Simulation summary

InAlTe2 [#140] was studied in HSE06, where its calculated Eg equals 0.20 eV.

Within an optimally tuned hybrid with spin-orbit coupling, yttrium scandate [#185] is found to have a calculated Eg of 5.75 eV. Experimentally, YScO3 (phase not stated) has a band gap of 5.8 eV (film, co-sputtered on Ge).

SmNiB4 [Cmmm] was studied in r2SCAN (remark: 4f levels left out), where its calculated Eg equals 0.00 eV.

Within GW (G0W0 from r2SCAN), Cd2GeSiP4 [#82] (start: r²SCAN) is found to have a calculated Eg of 2.16 eV.